First-principles data

compound, system, method, remark, result
amorphous In-Ga oxide (In:Ga = 2:1), "O atom (bonded to 2 In and 1 Ga; to 2 In and 2 Ga without the defect; 2.03 Å from the defect) at an O vacancy (charge 0; the missing O was bonded to 3 In and 1 Ga; nearest metals In at 2.0 Å, In at 2.1 Å, In at 2.1 Å, Ga at 2.3 Å and Ga at 4.0 Å)", HSE06 on r²SCAN geometries, such values missed their lab check; a learned potential made the glass; it may ionize in a larger cell, C_Q (e²qQ/h) of ¹⁷O 5.57 MHz
amorphous In-Ga-Zn-O (In:Ga:Zn = 3:2:1), "O atom (bonded to 2 Ga and 1 Zn at 1.81 to 2.03 Å), defect-free, quenched sample 8", r²SCAN, such values missed their lab check; a learned potential made the glass, C_Q (e²qQ/h) of ¹⁷O 5.24 MHz; EFG tensor asymmetry 0.45
amorphous In-Ga-Zn-O (In:Ga:Zn = 4:1:1), "O atom (bonded to 2 In and 2 Ga at 1.87 to 2.26 Å), defect-free, quenched sample 5", r²SCAN, "such values missed their lab check; a learned potential made the glass; the sign means little, as η is near 1", C_Q (e²qQ/h) of ¹⁷O -0.91 MHz; EFG tensor asymmetry 0.92
a-InZnO (In:Zn = 5:1), "O atom (bonded to 4 In at 2.08 to 2.39 Å), defect-free, quenched sample 3", r²SCAN, such values missed their lab check; a learned potential made the glass, C_Q (e²qQ/h) of ¹⁷O -1.59 MHz; EFG tensor asymmetry 0.36
amorphous In-Zn oxide (In:Zn = 1:2), "O atom (bonded to 2 In and 2 Zn at 1.95 to 2.25 Å), defect-free, quenched sample 3", HSE06 on r²SCAN geometries, such values missed their lab check; a learned potential made the glass, C_Q (e²qQ/h) of ¹⁷O -1.79 MHz
amorphous In-Ga oxide (In:Ga = 3:1), "O atom (bonded to 3 In and 1 Ga at 1.90 to 2.26 Å), defect-free, quenched sample 8", HSE06 on r²SCAN geometries, such values missed their lab check; a learned potential made the glass, C_Q (e²qQ/h) of ¹⁷O 3.01 MHz
amorphous In-Ga-Zn-O (In:Ga:Zn = 1:3:2), "O atom (bonded to 1 Ga and 2 Zn; 3.75 Å from the defect) at an O vacancy (charge 0; the missing O was bonded to 2 Ga and 1 Zn; nearest metals Ga at 1.7 Å, Ga at 1.7 Å, Zn at 2.8 Å, Ga at 3.2 Å and Ga at 3.3 Å)", r²SCAN, such values missed their lab check; a learned potential made the glass, C_Q (e²qQ/h) of ¹⁷O 5.07 MHz; EFG tensor asymmetry 0.39
amorphous In-Zn oxide (In:Zn = 1:3), "O atom (bonded to 1 In and 3 Zn; 2.59 Å from the defect) at two interstitial H from a split H2 (charge 0; as one H on metal and a hydroxyl; the metals nearest to either H are Zn at 1.6 Å, Zn at 1.7 Å, Zn at 2.5 Å, Zn at 2.5 Å and In at 2.7 Å)", LAK on r²SCAN geometries, such values missed their lab check; a learned potential made the glass; includes a lasting rearrangement of the glass, C_Q (e²qQ/h) of ¹⁷O 2.22 MHz
amorphous In-Ga-Zn oxide (In:Ga:Zn = 1:2:1), "O atom (bonded to 1 In, 2 Ga and 1 Zn; 3.47 Å from the defect) at interstitial H (charge +1; as a hydroxyl; nearest metals Ga at 2.4 Å, Zn at 2.6 Å, Ga at 2.7 Å, Ga at 3.3 Å and In at 3.4 Å)", LAK on r²SCAN geometries, such values missed their lab check; a learned potential made the glass, C_Q (e²qQ/h) of ¹⁷O 2.55 MHz
a-InZnO (In:Zn = 1:1), "O atom (bonded to 2 In and 2 Zn; 3.14 Å from the defect) at an O vacancy holding two H (charge 0; as two H on metals; the missing O was bonded to 3 In; nearest metals In at 1.9 Å, In at 2.3 Å, In at 2.4 Å, Zn at 3.2 Å and Zn at 3.3 Å)", r²SCAN, such values missed their lab check; a learned potential made the glass; includes a lasting rearrangement of the glass, C_Q (e²qQ/h) of ¹⁷O 1.54 MHz; EFG tensor asymmetry 0.74
amorphous In-Ga-Zn-O (In:Ga:Zn = 2:1:3), "O atom (bonded to 3 In and 1 Zn; 3.21 Å from the defect) at an O vacancy holding one H (charge -1; as H on metal; the missing O was bonded to 2 In, 1 Ga and 1 Zn; nearest metals In at 2.0 Å, In at 2.2 Å, Zn at 2.5 Å, Ga at 3.0 Å and Zn at 3.1 Å)", HSE06 on r²SCAN geometries, "such values missed their lab check; a learned potential made the glass; metals trap two of the electrons, and in HSE06 such forms are almost never as stable as charge +1", C_Q (e²qQ/h) of ¹⁷O 2.98 MHz
amorphous In-Ga-Zn-O (In:Ga:Zn = 3:1:1), "O atom (bonded to 3 In at 2.05 to 2.28 Å), defect-free, quenched sample 5", HSE06 on r²SCAN geometries, such values missed their lab check; a learned potential made the glass, C_Q (e²qQ/h) of ¹⁷O 3.62 MHz
amorphous In-Ga-Zn-O (In:Ga:Zn = 2:1:1), "O atom (bonded to 1 In and 2 Zn; to 2 In and 2 Zn without the defect; 2.84 Å from the defect) at an O vacancy with one H 2.2 Å away (charge -1; as H on metal; the missing O was bonded to 1 In and 2 Ga; the metals nearest to the vacant site are Ga at 1.0 Å, Ga at 1.8 Å, In at 2.7 Å, In at 3.0 Å and Zn at 3.4 Å)", LAK on r²SCAN geometries, "such values missed their lab check; a learned potential made the glass; metals trap two of the electrons, and in HSE06 such forms are almost never as stable as charge +1", C_Q (e²qQ/h) of ¹⁷O 4.08 MHz
amorphous In-Ga-Zn-O (In:Ga:Zn = 5:1:6), "O atom (bonded to 1 In, 1 Ga and 2 Zn; to 1 In and 3 Zn without the defect; 3.45 Å from the defect) at an O vacancy holding two H (charge 0; as two H on metals; the missing O was bonded to 4 Zn; nearest metals Zn at 1.9 Å, Zn at 1.9 Å, Zn at 1.9 Å, Zn at 2.2 Å and Ga at 3.5 Å)", HSE06 on r²SCAN geometries, such values missed their lab check; a learned potential made the glass, C_Q (e²qQ/h) of ¹⁷O 2.58 MHz
amorphous In-Ga-Zn-O (In:Ga:Zn = 2:3:1), "O atom (bonded to 2 In, 1 Ga and 1 Zn; 3.61 Å from the defect) at an O vacancy with one H 4.2 Å away (charge -1; as H on metal; the missing O was bonded to 2 In and 2 Ga; the metals nearest to the vacant site are In at 1.6 Å, Zn at 1.8 Å, Ga at 1.9 Å, Ga at 3.1 Å and Ga at 3.6 Å)", LAK on r²SCAN geometries, "such values missed their lab check; a learned potential made the glass; it may ionize in a larger cell; metals trap two of the electrons, and in HSE06 such forms are almost never as stable as charge +1", C_Q (e²qQ/h) of ¹⁷O -3.18 MHz
amorphous In-Zn oxide (In:Zn = 1:5), "O atom (bonded to 1 In and 3 Zn; 3.14 Å from the defect) at an O vacancy holding two H (charge 0; as two H on metals; the missing O was bonded to 4 Zn; nearest metals Zn at 1.9 Å, Zn at 1.9 Å, Zn at 2.3 Å, Zn at 2.4 Å and Zn at 3.1 Å)", LAK on r²SCAN geometries, such values missed their lab check; a learned potential made the glass, C_Q (e²qQ/h) of ¹⁷O 2.00 MHz